DFT results

compound	space group	theory	result
AlCu2	Cmcm	DFT-r2SCAN	colour CIELAB (L*) 76; colour CIELAB (a*) 17; colour CIELAB (b*) 0.00; colour CIELAB (C*) 17
Cs3Cd2InBr8	P-3m1	DFT-r2SCAN	r2SCAN gap without the coupling 2.32 eV
Sn3PtCa4	Pmm2	DFT-r2SCAN	volume 28.9 Å³/atom
CaMgPd2Al2	P-3m1	DFT-r2SCAN	permittivity at 633 nm (ε1) -14; permittivity at 633 nm (ε2) 12
Na3LiZr2Se6	C2/m	DFT-r2SCAN	elastic constant (C11) 83.7 GPa; elastic constant (C12) 24.2 GPa; elastic constant (C13) 20.9 GPa; elastic constant (C22) 83.6 GPa; elastic constant (C23) 21.6 GPa; elastic constant (C33) 68.5 GPa
Fe2Sb3Se	Pm	DFT-r2SCAN	field gradient Vzz (Se) 9.61 ×10²¹ V/m²; field gradient's asymmetry (Se) 0.55
chalcopyrite ZnGeSb2	-	r2SCAN+rVV10	distance to the next valence band 0.00 eV
Ru2NbY	Fm-3m	DFT-r2SCAN	nearest neighbours (Nb–Ru) 2.82 Å; nearest neighbours (Y–Ru) 2.82 Å